BiSbTe3 (space group P2/m), N on Te's site, an ordered alloy, on the 2n site with 1 Sb + 2 Bi neighbours at a mean 3.04 Å, with the pure elements as reservoirs | rev-vdW-DF2 with HSE06 band edges (remark: an unsure finite-size correction; not checked against measurements) | defect formation enthalpy with the Fermi energy at midgap 2.19 eV | favored charge state for the Fermi level at the gap center -1 e